Calculated properties

formula & case & method & remark & infrared intensity (per cell, summed over both in-plane directions) [km/mol] \\
\hline
α-cristobalite SiO2(101) with 4.9 single silanols per nm² & band of the antisymmetric deformation of CH3 bonded to O (2 modes per cell) at the reacting site after the step O-H* + SiMe3(OMe) → O-SiMe2(OMe)* + CH4, 1.6 nm² cell & DFT (PBEsol) & not checked against measurements; the product may have lower forms; rough, from few k-points & 20 \\